DFT results

## Zr6ON [R-3, rhombohedral]
DFT-r2SCAN results
phonon energy below which half of the resistivity at 77 K lies: 18 meV

## Y3Rh2PdSn3 [P-62m, hexagonal]
PBEsol+SOC results
phonon energy below which half of the resistivity at 77 K lies: 11 meV

## Nb3AsTe3 [P63/m]
DFT-r2SCAN results
phonon energy below which half of the resistivity at 77 K lies: 12 meV

## ThCr2Si2-type BaRh2As2
DFT-r2SCAN results
phonon energy below which half of the resistivity at 77 K lies: 10 meV

## Sn4P3 (tetratin triphosphide) [R-3m, rhombohedral]
DFT-r2SCAN results
phonon energy below which half of the resistivity at 77 K lies: 11 meV

## LaPdIn2 [Cmcm, orthorhombic]
DFT-r2SCAN results
phonon energy below which half of the resistivity at 77 K lies: 8.5 meV

## Pt5Se4 [P21/c, monoclinic]
DFT-PBEsol results
phonon energy below which half of the resistivity at 77 K lies: 11 meV

## Ti5Si3O [P63/mcm]
DFT-r2SCAN results
phonon energy below which half of the resistivity at 77 K lies: 22 meV